Computed values

When rock-salt tin monotelluride is calculated with PBEsol, the crystallographic density D_x is 6.615 g/cc, the mean nearest-neighbour distance is 3.139 Å, the lattice parameter a is 6.277 Å and the mean distance d_avg of the 6 nearest atoms from the Sn site is 3.139 Å. Experimentally, it has a density of 6.445 g/cm³ (cubic, 298 K) and a = 6.313 Å (300 K).
We ran PBE on Cd3O4Zn [P-43m] (under biaxial strain of -0.5% in the (111) plane) and found that its strain energy is 0.466 meV atom⁻¹ and its average in-plane stress (tensile positive) is -0.720 GPa.